We ran hybrid DFT (HSE06) on C on Si's site near the interface of nitrided SiO2 on the polar faces of 4H-SiC (1.9 Å into the amorphous SiO2 from interface 2, the C face, (000-1), of 4H-SiC against nitrided SiO2, at a site bonded to 4 O) (remark: one site in one model; this method missed its lab check) and found that its Franck–Condon level for +2 → +1 above the valence band top of 4H-SiC is 0.95 eV, its E(q = +1, geometry of q = +2) − E(q = +1, relaxed geometry) is 0.72 eV and its mass-weighted displacement ΔQ between charge states +2 and +1 is 1.4 amu^½ Å.